Calculated properties

Cu2As2O7 (C2/m), (110) surface by r2SCAN meta-GGA -> r2SCAN molecular adsorption energy of H2 -0.15 eV
tetragonal Hf2Ge (I4/mcm) by r2SCAN meta-GGA -> volume per atom 19 A^3/atom
tetragonal Sn8Zn4Cd3FeSb16 (I-4) by HSE06 hybrid DFT -> theoretical band gap 0.6 eV
rhombohedral Al6C3N2 (R-3m) by r2SCAN meta-GGA -> D_calc 3.15 g/cc, energy above the convex hull of competing phases 58 meV atom⁻¹, cohesion energy 5.58 eV per atom [measured: density 3.076 g/cm³ (X-ray density, X-ray diffraction)]
TiSn4O10 (P-421m), (110) surface by r2SCAN meta-GGA -> ionisation energy 7.8 eV
tetragonal Al3CdSr (I-4m2) by r2SCAN meta-GGA -> magnetic moment per atom 0.0 μB/atom
tetragonal AuBe7Cd32Te40 (I-4) by r2SCAN+rVV10 -> bulk modulus K 45 GPa
PtCd8Zn7Si16P32 (I-4) by r2SCAN meta-GGA -> volume per atom 20 A^3/atom
famatinite Cu3SbS4, (102) surface plane by r2SCAN meta-GGA -> surface energy 0.3 J/m2
orthorhombic Zn2Au10Sr (Fmmm), (001) surface plane by r2SCAN meta-GGA -> electron work function 4.5 eV
hexagonal V3SiC2 (P63/mmc), dilute solid solution of selenium by r2SCAN meta-GGA -> enthalpy of solution of Se substituting for C 2.39 eV, enthalpy of solution of Se substituting for C at the solubility limit 3.55 eV, relaxation volume of Se on the C site 16.4 Å3
monoclinic WLi3O4 (P2/c), (100) surface plane by r2SCAN meta-GGA -> surface energy 0.9 J/m2
monoclinic NaSbI4 (C2/m), (100) surface plane by r2SCAN+rVV10 -> ionisation energy 6.5 eV
trigonal CoLa8BaSi6O26 (P3) by r2SCAN+U -> formation energy from the elements -3.5 eV per atom
Y5Nb2O12 (P-1) by r2SCAN meta-GGA -> magnetic moment per atom 0.0 μB/atom
orthorhombic CaCs2Se2 (Ibam) by HSE06 hybrid DFT -> theoretical minimum direct energy gap 3.55 eV, bandgap calculated with spin–orbit coupling (SOC) 3.17 eV